First-principles data

Ir3Ru3W2 (space group P-6m2), substitutional Ta on the W site (Ta_W) (site 1 of 2), 1 in 6 by PBEsol → substitution energy E_sub -0.67 eV
BaSr2Zn (space group C2/m), neutral Zn vacancy, 32-atom cell, from the pure elements by r2SCAN+D3(BJ)-ATM → energy of formation 0.71 eV
Ca4AgPd3Zn2 (space group C2) by r2SCAN → atomic volume 21.8 Å^3/atom
PbTa2K3O9 (space group P-3m1), neutral vacant K site (Va_K) (site 1 of 2), 30-atom cell by PBEsol → density of states within about 0.4 eV of the Fermi energy 0.553 states/eV per atom
Al3V2(110) surface (space group P4_132), 9.4 Å film by r2SCAN → γ_surf 2.03 J m-2
Mg3CdSn2O8 (space group C2/m) by HISS → computed widest band gap in the vicinity of the Fermi level 3.980 eV, computed highest occupied to lowest unoccupied eigenvalue gap 3.980 eV
GaCuBeSe3(010) surface (space group Cm), 7.7 Å film by TASK → electron affinity χ 2.98 eV
SnSi6CGe6 (space group P1) by r2SCAN → a-axis lattice constant 3.849 Å, lattice parameter b 8.574 Å, lattice parameter c 9.472 Å